First-principles data

With r²SCAN+rVV10, we obtain for the tetragonal MgRh2Ni(100) surface in I-4m2, No. 119 (7.5 Å film) an electron work function of 4.47 eV.